Simulation summary

At the PET-MAD-S 1.6 (machine-learned potential) level, NaLiZnTe2 (space group P3m1) (remark: without LO-TO splitting) shows a top optical phonon of 340 cm-1.

At the EAM (force field) level, Pd4Au3Al (space group I4/mmm) (remark: doubtful: it relaxed to a cell whose proportions differ from the given one's by over 8%; without LO-TO splitting) shows a top optical phonon of 252 cm-1.

At the PET-MAD-S 1.6+D3(BJ) (machine-learned potential) level, Sb6S4Se2Te3 (space group Cm) (remark: without LO-TO splitting) shows a top optical phonon of 261 cm-1.

At the SevenNet-l3i5 (machine-learned potential) level, ScBiSe3 (space group P21/m) (remark: without LO-TO splitting) shows a top optical phonon of 254 cm-1.